Calculated properties

MoCl₅ on Si-terminated Mo₃Si(110) with 14.8 H atoms per nm² preadsorbed, periodic surface cell of 1.35 square nanometres / RPBE//rev-vdW-DF2 (remark: the same calculation in rev-vdW-DF2 missed its lab check on clean surfaces; the layer rearranges into a higher form than its reference, and a lower one may exist) / adsorption energy (negative if bound): -1.35 eV
Si2Cl6 adsorbed on Si-terminated C54-TiSi2(111) precovered with 13.2 F per nm², 1.36 nm² cell / optB88-vdW//rev-vdW-DF2 (remark: the same calculation in rev-vdW-DF2 missed its lab check on clean surfaces; the surface itself rearranges; the layer rearranges into a lower form than its reference; the layer has a lower arrangement that the search missed; the search may have missed a lower arrangement of the layer; may include a further rebuilding of the surface; the layer is metastable) / adsorption energy (negative if bound): -0.65 eV / change in adsorption energy from the clean surface (positive if weaker): -0.01 eV
HF adsorbed on Si-terminated PtSi(011) (axes b < a < c) precovered with 5.1 F per nm², 1.58 nm² cell / RPBE//rev-vdW-DF2 (remark: the same calculation in rev-vdW-DF2 missed its lab check on clean surfaces) / adsorption energy (negative if bound): -0.01 eV / change in adsorption energy from the clean surface (positive if weaker): 0.03 eV
NO adsorbed on Ru(0001) precovered with 1.3 hfac per nm², 1.59 nm² cell, hfac: hexafluoroacetylacetonate / optB88-vdW//rev-vdW-DF2 (remark: the same calculation in rev-vdW-DF2 missed its lab check on clean surfaces) / adsorption energy (negative if bound): -2.86 eV